1. Sr2OTe (space group No. 129), Bi_Te defect, 1 in 8: GGA-PBEsol net spin moment of the cell 1 μB
2. Pt2Si3 (space group No. 194), Na_Si defect (6-fold site), 1 in 18: GGA-PBEsol density of states within about 0.4 eV of the Fermi level 0.302 states/eV per atom
3. LiSrCrF6 (space group P312), neutral F vacancy, 27-atom cell, from the pure elements: SCAN+rVV10 (remark: doubtful: it includes the strain energy of another functional's geometry) formation energy 5.7 eV
4. CsRbZn2P2 (space group No. 164), (11-20)-oriented surface, 4.1 Å film: GGA-PBEsol ionization potential 2.9 eV
5. Ba4Mg2RhCu (space group No. 187), neutral Rh_Mg defect (next to 3 Rh), 32-atom cell, from the pure elements: r²SCAN (remark: doubtful) formation energy 0.1 eV
6. Cd3ZnSn2O8 (space group No. 44), neutral Cd_Sn defect, 28-atom cell, from the pure elements: GGA-PBEsol formation energy 4.6 eV
7. Cs2SCl4Br2 (space group No. 139), (100)-oriented surface, 11.1 Å film: r2SCAN+D3(BJ)+SOC electron affinity 4.5 eV
8. SnSi3 (space group No. 115), neutral Sn_Si defect (site 3 of 5), 24-atom cell, Sn-rich: GGA-PBEsol formation energy 0.4 eV
9. B5As3Sb2 (space group No. 5), (100)-oriented surface, 3.9 Å film: r2SCAN+D3(BJ) (remark: doubtful) work function 4.7 eV
10. cubic BaSnO3, Er_Ba defect, 1 in 8: GGA-PBEsol substitution energy -0.1 eV
11. phi-AgIn2, W_In defect, 1 in 16: r²SCAN substitution energy 3.5 eV
12. SrAu4CuGa2 (space group No. 166), Cd_Cu defect, 1 in 4: PET-OMAD-S (machine-learned potential) substitution energy 0.2 eV
13. Ti4AuC2As (space group P-6m2), neutral C vacancy, 32-atom cell, from the pure elements: r²SCAN formation energy 2.9 eV
14. Mg5NiO6 (space group C2/m), neutral Mg vacancy (site 1 of 3), 36-atom cell, from the pure elements: optPBE-vdW formation energy 5.5 eV
15. LaRu2GeN (space group No. 63), neutral V_Ru defect, 30-atom cell: r²SCAN mean outward shift of the defect site's first shell of neighbours 0.199 Å, largest shift of a host atom 0.205 Å
16. MnPt5Ni6 (space group No. 65): PET-OMat-S (machine-learned potential) (remark: without LO-TO splitting) highest zone-center phonon 242 cm-1